When HfS2 (P-3m1) with P on 2.08% of the S sites (6.2×10²⁰ cm⁻³) (bulk layered crystal, periodic array of neutral dopants, at the undoped r2SCAN+rVV10 lattice, no spin-orbit coupling) is calculated with HSE06 on r²SCAN+rVV10 geometries (remark: not checked against measurements; one dopant per cell can't show mixed charge states), the host-band free-carrier density normalised to the dopant density is 0.00.